{"formula": "the reaction Zn(acac)* → Zn* + acac* on Pt(111)", "case": "acac: acetylacetonate", "xc": "rev-vdW-DF2", "r(Zn···O) of the scissile bond in the transition structure [Å]": 2.71, "magnitude of the imaginary frequency at the transition state in the rigid-slab approximation [1/cm]": 62, "net Bader charge of the adsorbate at the transition state [e]": 0.32, "ΔZPE‡ (forward) [eV]": -0.03}